First-principles data

YMoN₂ (Pnma)
functional: r2SCAN meta-GGA
Λ50 at room temperature (phonon BTE, r2SCAN): 61.1 nm
relative weight of four-phonon processes in the scattering of heat-conducting phonons at room temperature (r2SCAN Boltzmann transport): 2.0 %

InAlO2 (R-3m)
functional: r2SCAN+rVV10
Λ50 at room temperature (phonon BTE, r2SCAN): 51.9 nm
relative weight of four-phonon processes in the scattering of heat-conducting phonons at room temperature (r2SCAN Boltzmann transport): 9.4 %

FeCr₂Se₄ (C2/m)
functional: r2SCAN meta-GGA
Λ50 at room temperature (phonon BTE, r2SCAN): 18.4 nm
relative weight of four-phonon processes in the scattering of heat-conducting phonons at room temperature (r2SCAN Boltzmann transport): 10.3 %

CaCoN (P4₂/mmc)
functional: r2SCAN meta-GGA
Λ50 at room temperature (phonon BTE, r2SCAN): 25.7 nm
relative weight of four-phonon processes in the scattering of heat-conducting phonons at room temperature (r2SCAN Boltzmann transport): 5.6 %

Cu₂SnSe₂S (Cmc2₁)
functional: r2SCAN meta-GGA
Λ50 at room temperature (phonon BTE, r2SCAN): 234.8 nm
relative weight of four-phonon processes in the scattering of heat-conducting phonons at room temperature (r2SCAN Boltzmann transport): 17.8 %

Hf(SO₄)₂ (Pnma)
functional: r2SCAN meta-GGA
Λ50 at room temperature (phonon BTE, r2SCAN): 6.5 nm
relative weight of four-phonon processes in the scattering of heat-conducting phonons at room temperature (r2SCAN Boltzmann transport): 28.8 %

Rb3MnO3 (P21/c)
functional: r2SCAN meta-GGA
Λ50 at room temperature (phonon BTE, r2SCAN): 12.2 nm
relative weight of four-phonon processes in the scattering of heat-conducting phonons at room temperature (r2SCAN Boltzmann transport): 10.0 %

Ho₃GaTe₂ (Immm)
functional: r2SCAN+rVV10
Λ50 at room temperature (phonon BTE, r2SCAN): 37.8 nm
relative weight of four-phonon processes in the scattering of heat-conducting phonons at room temperature (r2SCAN Boltzmann transport): 10.5 %